Computed values

According to transition-state theory on ωB97M-V//PBE0-D3(BJ), the gas-phase reaction W(NEt2)6 + H2O → W(NEt2)5(OH) + HNEt2 (remark: not checked against measurements; the barrier from the reactants' complex may be much higher) has a base-10 logarithm of the per-molecule reaction rate in s⁻¹ at 200 °C and p(co-reactant) = 100 Pa of -23.8, a base-10 logarithm of the per-molecule reaction rate in s⁻¹ at 300 °C and p(co-reactant) = 100 Pa of -19.3 and a base-10 logarithm of the per-molecule reaction rate in s⁻¹ at 400 °C and p(co-reactant) = 100 Pa of -16.2.
According to RPBE//rev-vdW-DF2, CH2C(O)CH2O* → CH2C(CH2)O* + O* on Cu(111) (remark: not checked against measurements) has a ΔEr (each adsorbed species calculated separately) of 0.32 eV.
At the PBEsol level, Ru_3/(2×1)-O/W(110) (θ_O = 0.5 ML, O at 3-fold hollow sites) (putative ground state, reactive adsorption included) (remark: the same calculation in r2SCAN+rVV10 missed its lab check; it reacts with the surface, and a lower structure may well be missing) shows a per-atom dissociation energy of the supported cluster into isolated adatoms of 0.71 eV, an energy per atom relative to the bulk metal of 1.04 eV and an energy released per atom on forming the adsorbed cluster from free gas-phase atoms (positive if exothermic) of 6.73 eV.
At the HSE06 level, Al on Ga's site next to N on O's site in InGaZnO4 (P2/m) (Ga and Zn ordered in rows, charge +2, spin 1/2, on the O site with 2 Ga and 2 Zn at a mean 1.99 Å, about Cs symmetry, nucleus: O with 2 Ga at 1.86 to 1.93 Å and 1 Zn at 2.06 Å, 3.09 Å from the atom with the most spin, mean of 2 alike) shows a ¹⁷O A-tensor eigenvalue of smallest magnitude of -2.12 MHz, a ¹⁷O principal hyperfine coupling constant (middle by magnitude) of -2.16 MHz, a largest-magnitude principal value of the ¹⁷O hyperfine tensor of -7.95 MHz and a core correction A1c to the ¹⁷O Fermi-contact hyperfine coupling of 1.44 MHz.